First-principles data

| crystal | symmetry | system | theory | remark | result |
|---|---|---|---|---|---|
| Co5Pt2Fe3 | No. 123 | - | DFT (PBEsol) | - | DOS spin polarization near E_F -53.83 %; largest local spin magnetic moment μ_spin 2.677 Bohr magnetons; orbital moment of the most magnetic element 0.043 Bohr magnetons |
| NaAc2FeSe6 | Fm-3m | - | DFT (PBEsol) | doubtful | DOS spin polarization near E_F -46.05 % |
| GdCo2Ge2 | I4/mmm | - | hybrid DFT (HSE06) | not the ground state | DOS spin polarization near E_F 1.30 %; largest local spin magnetic moment μ_spin 7.190 Bohr magnetons |
| Rh2CaO6 | No. 162 | - | DFT (r2SCAN) | - | DOS spin polarization near E_F -97.30 %; largest local spin magnetic moment μ_spin 0.976 Bohr magnetons |
| Fe6TiGe4Si2 | No. 191 | +3% [1-100] uniaxial strain | hybrid DFT (HSE06) | - | DOS spin polarization near E_F 4.86 % |
| Ir2FeHf3 | No. 123 | +2.4% biaxial strain parallel to (001) | DFT (r2SCAN) | - | DOS spin polarization near E_F 23.21 %; largest local spin magnetic moment μ_spin 1.575 Bohr magnetons; E_strain 12.29 meV atom⁻¹; mean in-plane stress (negative in compression) 4.062 GPa |
| In2Co2Pd3 | No. 12 | +1.5% biaxial strain parallel to (100) | DFT (PBEsol) | - | DOS spin polarization near E_F -53.66 %; largest local spin magnetic moment μ_spin 1.588 Bohr magnetons; E_strain 2.418 meV atom⁻¹; mean in-plane stress (negative in compression) 1.613 GPa |
| ordered CuCo2Sn0.75Si0.25 | No. 166 | 8 GPa | vdW-DF2 | - | DOS spin polarization near E_F -1.68 %; largest local spin magnetic moment μ_spin 0.093 Bohr magnetons |
| FeRu5Si4 | P4/mmm | - | DFT (PBEsol) | not the ground state | DOS spin polarization near E_F -6.04 %; modulus of rigidity (Hill average) 109.7 GPa; modulus of elasticity (Hill average) 289.3 GPa; C11 476.1 GPa; C12 157.2 GPa; C13 170.8 GPa |
| Pb3SnIn2Fe6 | No. 44 | 3 GPa | DFT (PBEsol) | not the ground state | DOS spin polarization near E_F -37.50 %; largest local spin magnetic moment μ_spin 1.924 Bohr magnetons |
| ScTi4Al5 | P4/mmm | - | DFT (PBEsol) | - | DOS spin polarization near E_F 5.60 %; largest local spin magnetic moment μ_spin 0.248 Bohr magnetons |
| Nb2SnVS8 | Pmm2 | - | r2SCAN-L | doubtful | DOS spin polarization near E_F -16.10 % |
| AuFeY2 | No. 123 | - | WC | - | DOS spin polarization near E_F -33.11 %; magneto-crystalline anisotropy energy per atom (positive values indicate an easy axis) -0.216 meV atom⁻¹; MAE density (easy axis if positive) -1.690 MJ/m³; orbital moment of the most magnetic element 0.070 Bohr magnetons |
| LaCoGe | P4/nmm | spins alternating (100) planes | DFT (PBEsol) | - | DOS spin polarization near E_F 12.75 %; total energy with respect to the ferromagnetically initialised solution 0.00 meV per Co atom |
| Ni4PdMn | No. 216 | FM configuration | HISS | doubtful | DOS spin polarization near E_F -54.69 % |
| Hf2TiVO8 | Pmmm | - | DFT (PBEsol) | - | DOS spin polarization near E_F 95.18 %; largest local spin magnetic moment μ_spin 0.959 Bohr magnetons; ΔE vs. Imm2 order 14.33 meV atom⁻¹ |